Calculated properties

1. Ge-doped AlP (F-43m, 6.25% of P sites substituted, 1.5×10²¹ cm⁻³), periodic neutral impurities, r2SCAN lattice of the undoped host, spin-orbit coupling neglected: LAK on r2SCAN geometries (remark: not checked against measurements; its carriers are neither clearly free nor bound; the valence band edge is ill-defined) calculated centroid of the Ge p-derived gap state above the VBM 0.12 eV, calculated germanium p gap-level bottom, from the VBM -0.14 eV, calculated maximum energy of the Ge p level in the gap above the VBM 0.43 eV, occupation of the Ge p level between the VBM and CBM 87 %, projected weight on Ge of the Ge p-orbital gap state 34 %